Compound; Case; Method; Remark; Result
SiO₂ on 4H-SiC(0001) and (000-1) (model 4); "C atom (bonded to 1 C at 1.53 Å and 3 Si at 1.92 to 2.03 Å; 0.8 Å from the defect's centre; 1.3 Å into the 4H-SiC from the interface at the Si face (0001) of 4H-SiC) at a regular C-C bond (charge +2; 1.2 Å into the 4H-SiC from the interface at the Si face (0001) of 4H-SiC) in a stack"; HSE06 ΔSCF; "atoms' shifts narrowly missed their lab check; one small model of the interface; a bond of the stack has broken"; C 1s XPS chemical shift from the mean binding energy in the defect-free 4H-SiC interior 2.29 eV
SiCl₂I adsorbed at the Ni-terminated (100) face of δ-Ni₂Si, with axes b < a < c; -; optB88-vdW//rev-vdW-DF2; "the same calculation in rev-vdW-DF2 missed its lab check; a bond is so stretched that an adsorbate may be little more than its pieces; some starts fell apart, so it may be short-lived"; reaction energy of formation from gaseous HCl, SiH₄, HI and H₂ -4.53 eV
amorphous-phase Ga₂O₃; "O atom (bonded to 3 Ga; 2.40 Å from the defect) at interstitial H (charge -1; as a hydroxyl; nearest metals Ga at 2.4 Å, Ga at 2.4 Å, Ga at 2.5 Å, Ga at 2.8 Å and Ga at 3.2 Å)"; LAK on r2SCAN geometries; "such values missed their lab check; a learned potential made the glass; metals trap two of the electrons, and in HSE06 such forms are almost never as stable as charge +1; includes a lasting rearrangement of the glass"; ¹⁷O NMR quadrupolar coupling parameter C_Q 4.60 MHz
sapphire (alumina); Cu on the Al site, lowest-energy configuration for each charge state; HSE06; "the supercell may bias an open shell's anisotropy; not checked against measurements"; "slope of the defect formation energy versus biaxial strain in the (001) plane (tensile positive) for charge state 0 -59 meV/%; slope of defect formation energy vs. axial tensile strain, uniaxial stress in the [100] direction, q = 0 -21 meV/%"
gas-phase dissociation SnH3(OiPr) → SnH3 + OiPr; -; ωB97M-V//ωB97X-D3(BJ); not checked against measurements; BDE(0 K) 3.30 eV
aqueous conversion of [TiOCl(H2O)4]⁺ (distorted octahedral, singlet) to [TiCl(OH)2(H2O)3]⁺ (octahedral, singlet); liquid water as the balancing species; LC-ωPBE-D3(BJ)/SMD//B3LYP-D4 with no outer waters; not checked against measurements; standard free energy change ΔG° at 25 °C 8.8 kJ mol⁻¹
TiO₂ (rutile); epitaxial (001) film retaining 25% of the pseudomorphic strain on RhO₂, space group P42/mnm, indexed on the ideal rutile cell with a ≤ b, monodomain, fixed strain, T = 0 K; r2SCAN+rVV10 with PBEsol's Born charges and ε∞; "this method missed its lab check; functionals disagree over twofold along one direction; undoped rutile TiO2 comes out much too soft"; "avg. static dielectric constant κ 263; out-of-plane static dielectric constant 355; static dielectric constant ε_0 in the a direction 216; total (electronic + ionic) dielectric constant along b 216; c-axis static κ 355"
ferroelectric orthorhombic hafnium oxide; complex formed by Al on the Hf site and Si on the Hf site, C1 geometry, q = -3; HSE06 at r2SCAN's lattice; -; "average distance between the defect Si atom and 3 neighboring O atoms 1.700 Å; defect bond length d_Al-O (shortest) 1.805 Å"
α-cristobalite SiO₂(101) slab bearing 4.9 NH₂ per square nanometer of surface; "band of the rock of CH3 bonded to Si (mixed with the antisymmetric Si-C stretch of CH3 bonded to Si; the 3rd highest in wavenumber of 3 such; 2 modes per cell) at the reacting site after the step N-H* + SiMe3(NMe2) → N-SiMe3* + HNMe2, simulation cell of 1.6 nm²"; PBEsol; "not checked against measurements; one of several forms of this termination; the product may have lower forms"; absolute IR intensity A per cell (E-field perpendicular to the surface) 0.4 km/mol
gas-phase dissociative electron attachment e⁻ + Ta(NEtMe) → Ta + NEtMe⁻; -; CCSD(T)//ωB97X-D3(BJ); "not checked against measurements; an atom's spin-orbit lowering may be too small"; thermodynamic threshold (T = 0 K) 2.91 eV
amorphous phase of In-Ga-Zn-O with 2:1:1 cation stoichiometry; "O atom (neighbours Ga at 1.84 Å (which has 3 O), In at 2.21 Å (6 O), In at 2.23 Å (5 O); 2.9 Å from the defect) at an O vacancy (charge +1; the missing O was bonded to 1 In, 1 Ga and 1 Zn; nearest metals Ga at 1.6 Å, In at 2.3 Å, Zn at 2.6 Å, Ga at 3.4 Å and Zn at 3.5 Å)"; LAK on r2SCAN geometries; "a learned potential made the glass; this form is never the stable one in HSE06"; "site-projected s spin magnetisation (PAW sphere) 0.004 electrons; p component of the local spin magnetization in the PAW sphere 0.060 electrons"
single Bi atom on bicrystalline freestanding monolayer h-BN, 21.8° tilt boundary, 5-7 ring structure with N-N bonds; -; HSE06+rVV10 on r2SCAN+rVV10 geometries; "not checked against measurements; assumes that the spin changes freely"; "through-sheet diffusion barrier from above, starting at the landing site 5.60 eV; crossing barrier from the lower face to the upper face, with the landed adatom as initial state 5.59 eV"
Ir(111) under a methylated silica monolayer that faces it with 4 methyl groups per Si8O12 cell; a stand-in for low-k material; RPBE+D4; "not checked against measurements; an idealized interface"; work of adhesion 0.251 J/m2
bare Ru(0001); "O atom (in C5H7CuO2; bonded to C, and to Ru of the surface) of the adsorbed product of the step Cu(acac)2 → Cu(acac)* + acac*, coverage 0.99 per nm²"; r2SCAN ΔSCF on r2SCAN+rVV10 geometries; "its lab check passed, but had no case like this; the product may have lower forms"; O 1s core-electron binding energy (CEBE) from E_F on a scale anchored to one measured line 530.77 eV
clean (100)-oriented TiN surface; "N atom (in C9H24HfN3; bonded to 2 C and Hf) of the adsorbed product of the step Hf(NEtMe)4 → Hf(NEtMe)3* + NEtMe*, surface coverage 0.86 nm⁻²"; r2SCAN ΔSCF on r2SCAN+rVV10 geometries; "its lab check passed, but had no case like this; the product may have lower forms"; ΔBE_initial(N 1s) vs. substrate peak 0.65 eV
gas-phase dissociative electron attachment e⁻ + SiMe2(SH) → SiMe(SH) + CH3⁻; -; r2SCAN-D4//ωB97X-D3(BJ); not checked against measurements; thermodynamic threshold (T = 0 K) 2.42 eV